Computed values

Janus monolayer SnSiSe$_2$ of SnS type with Si–Se in the top sublayer and Sn–Se in the bottom sublayer (P1 structure, lowest found in a 2×2 supercell, polar-phase lattice parameters) was studied in r2SCAN+rVV10 (remark: not checked against measurements; only roughly relaxed, and may have returned to the polar or another known form), where its magnitude of the electrostatic potential step across it equals 0.58 V and its thickness between its outer atomic planes equals 3.45 Å.